DFT results

Formula  Symmetry  Theory  Result
double perovskite La2MgSnO6  -  r2SCAN  Vzz(La) -12.6 ×10²¹ V/m²; asymmetry parameter of the electric field gradient at La 0.18; magnitude of e²qQ/h at the La site 62.6 MHz; highest ν_NQR(La) 13.4 MHz; Vzz(Mg) -0.117 ×10²¹ V/m²; asymmetry parameter of the electric field gradient at Mg 0.91
Y3PdPt2Sn3  P-62m  r2SCAN  Vzz(Y) 4.12 ×10²¹ V/m²; asymmetry parameter of the electric field gradient at Y 0.66; Vzz(Pd) 1.13 ×10²¹ V/m²; asymmetry parameter of the electric field gradient at Pd 0.00; magnitude of e²qQ/h at the Pd site 18.1 MHz; highest ν_NQR(Pd) 5.42 MHz
RbAgAl2Br8  P-3  r2SCAN+rVV10  Vzz(Al) -0.063 ×10²¹ V/m²; asymmetry parameter of the electric field gradient at Al 0.00; magnitude of e²qQ/h at the Al site 0.223 MHz; highest ν_NQR(Al) 0.067 MHz
KLiZrCl6  P-31c  r2SCAN+rVV10  Vzz(Cl) 5.57 ×10²¹ V/m²; asymmetry parameter of the electric field gradient at Cl 0.21; magnitude of e²qQ/h at the Cl site 11.0 MHz; highest ν_NQR(Cl) 5.54 MHz
Ga3AlCl6  Cmc21  r2SCAN+rVV10  Vzz(Al) -0.59 ×10²¹ V/m²; asymmetry parameter of the electric field gradient at Al 0.95; magnitude of e²qQ/h at the Al site 2.09 MHz; highest ν_NQR(Al) 0.557 MHz
CsBaPS4  Pnma  r2SCAN+rVV10  Vzz(Cs) -6.04 ×10²¹ V/m²; asymmetry parameter of the electric field gradient at Cs 0.66; magnitude of e²qQ/h at the Cs site 0.501 MHz; highest ν_NQR(Cs) 0.102 MHz; Vzz(Ba) -5.89 ×10²¹ V/m²; asymmetry parameter of the electric field gradient at Ba 0.41
HfTcSn  I4/mmm  r2SCAN  Vzz(Hf) -9.23 ×10²¹ V/m²; asymmetry parameter of the electric field gradient at Hf 0.00; magnitude of e²qQ/h at the Hf site 752 MHz; highest ν_NQR(Hf) 161 MHz; Vzz(Tc) 8.27 ×10²¹ V/m²; asymmetry parameter of the electric field gradient at Tc 0.94
ScGaSi  Cmcm  r2SCAN  Vzz(Sc) -0.64 ×10²¹ V/m²; asymmetry parameter of the electric field gradient at Sc 0.79; magnitude of e²qQ/h at the Sc site 3.41 MHz; highest ν_NQR(Sc) 0.682 MHz; Vzz(Ga) 2.86 ×10²¹ V/m²; asymmetry parameter of the electric field gradient at Ga 0.89